Mg2NbN3 (space group C2/c) / DFT-r2SCAN / electron effective mass m*: 0.67 m_e
tetragonal HoIrSi₃ (space group I4mm, #107) / DFT-r2SCAN / energy width of the hyperbolic regime: 0.00 eV / C*_ab: 2 / lightness index L*: 78.1 / a*: 2 / b* component in CIE L*a*b* color space: 0.0 / lowest principal plasma energy: 4.20 eV
orthorhombic Sb₂Se₃ (antimony selenide) (space group Pnma, #62) / strained cells' stresses (r²SCAN+rVV10) / longitudinal elastic stiffness given to AMSET: 45 GPa
ZnCr2O4 (space group Fd-3m) / r²SCAN+U / magnetization M: 0.0 Bohr magnetons per atom
tetragonal CaFeO₄ (calcium ferrate(VI)) (space group I4₁/a, #88) / DFT-r2SCAN / shear elastic modulus: 36 GPa / Young modulus: 94 GPa
AgMg2AlTe4 (space group I-42m) / r²SCAN+rVV10 / magnetization M: 0.0 Bohr magnetons per atom
monoclinic MgRuO₄ (space group P2/c, #13) / DFT-r2SCAN / shear elastic modulus: 67 GPa / Young modulus: 174 GPa
trigonal Ti₂Nb₃Mo₄ (space group P3̄m1, #164), (0001) surface / r²SCAN+rVV10 / surface energy per unit area: 2.7 J m⁻²